1. CdI2, isolated sheet: PBEsol mean electron effective mass 0.45 electron masses